With DFT (r2SCAN), we obtain for MgNi7 (Fm-3m) ((001) biaxial strain, ε = +1%) (remark: doubtful) a net spin moment of 0.5 μB/atom. With DFT (r2SCAN), we obtain for Pd3Fe (I4/mmm) a net spin moment of 1.0 μB/atom. In the lab, Pd3Fe (Cu3Au type, Pm-3m) shows a saturation moment per atom of 1 μB (approximate value). Calculations on Fe5Si7 (I4mm) (-3% biaxial strain in the (001) plane, other dimensions held) with DFT-PBEsol yield a net spin moment of 0.1 μB/atom. Calculations on TiReS3Se (R3m) with optB88-vdW yield a net spin moment of 0.1 μB/atom. With LAK, we obtain for VCsAs2O7 (C2) ((010) biaxial strain, ε = +3%) a net spin moment of 0.2 μB/atom. With DFT-PBEsol, we obtain for MnCo2Si (Fm-3m) (on the lattice of MnRh2Si) a net spin moment of 1.3 μB/atom. Measurements on unstrained MnCo2Si (Fm-3m) find a saturation moment per atom of 1.27 μB. Calculations on CsTiSe2 (C2/c) (-3% biaxial strain in the (100) plane, other dimensions held) with hybrid DFT (HSE06) yield a net spin moment of 0.2 μB/atom. With DFT-PBEsol, we obtain for V5MgO12 (C2) (uniaxial [100] strain of +2%, laterally clamped) a net spin moment of 0.2 μB/atom. Calculations on Mn2FeRh2CoAl2 (P-4m2) with DFT (r2SCAN) yield a net spin moment of 1.4 μB/atom. With DFT (r2SCAN), we obtain for Re2FeBa4O12 (C2/m) a net spin moment of 0.2 μB/atom. Calculations on UPAs (P4/nmm) with DFT-PBEsol yield a net spin moment of 0.4 μB/atom. With WC, we obtain for VS (P63mc) (+−+− spin arrangement) a net spin moment of 0.0 μB/atom. Calculations on CuMgLi2F6 (P4/mmm) with r2SCAN+D3(BJ) yield a net spin moment of 0.1 μB/atom. Calculations on Ni7Pt5 (C222) with DFT-PBEsol yield a net spin moment of 0.5 μB/atom. Calculations on TaCo (Pm-3m) with hybrid DFT (HSE06) (remark: not the ground state) yield a net spin moment of 1.0 μB/atom. Calculations on Ni7V (Fm-3m) with PBEsol+SOC yield a net spin moment of 0.2 μB/atom. Calculations on FeMnNbSc (P42/mmc) with DFT-PBEsol yield a net spin moment of 0.1 μB/atom. With OFR2, we obtain for TaOsAgO6 (P312) (+1% biaxial strain in the (0001) plane) a net spin moment of 0.2 μB/atom. With DFT (r2SCAN), we obtain for Fe3CoSi4 (R3) a net spin moment of 0.4 μB/atom. Calculations on MnSe (P-3m1) ((0001) biaxial strain, ε = +2%) with rev-vdW-DF2 (remark: doubtful: it relaxed to a cell whose proportions differ from the given one's by over 8%) yield a net spin moment of 0.0 μB/atom. With DFT (r2SCAN), we obtain for AlCu4Ni2 (R3m) ((0001) biaxial strain, ε = -2.4%) a net spin moment of 0.1 μB/atom. Calculations on Ba2SrFeS6 (I4/m) with OFR2 yield a net spin moment of 0.4 μB/atom. Calculations on MoTiSSe3 (Pm) (on the lattice of HfTiSSe3) with r2SCAN+rVV10 yield a net spin moment of 0.3 μB/atom. Calculations on Co4FeTa (F-43m) (keeping the HfFeCo4 lattice) with DFT (r2SCAN) yield a net spin moment of 1.5 μB/atom. Calculations on L21 AlCo2Mn (ε_biax = +1.6% in the (110) plane, all other strains zero) with DFT (r2SCAN) yield a net spin moment of 1.0 μB/atom. Experiment gives unstrained AlCo2Mn (Fm-3m) a saturation moment per atom of 1 μB. Calculations on CdPu3 (P4mm) with rev-vdW-DF2 yield a net spin moment of 0.0 μB/atom. With OFR2, we obtain for Mn2Ni5Sb (I4/mmm) a net spin moment of 0.0 μB/atom. With rSCAN, we obtain for InRh2Cr (I4/mmm) a net spin moment of 0.0 μB/atom. Calculations on MnSeSN3Cl2 (P-1) with LAK yield a net spin moment of 0.2 μB/atom. With DFT-PBEsol, we obtain for CrNa3H6 (C2/m) ((001) biaxial strain, ε = -1.5%) a net spin moment of 0.3 μB/atom. With BLYP, we obtain for CrRhTlO6 (P312) (remark: doubtful) a net spin moment of 0.0 μB/atom. Calculations on PdCuNi5Ir (Immm) with SOGGA (remark: doubtful) yield a net spin moment of 0.3 μB/atom.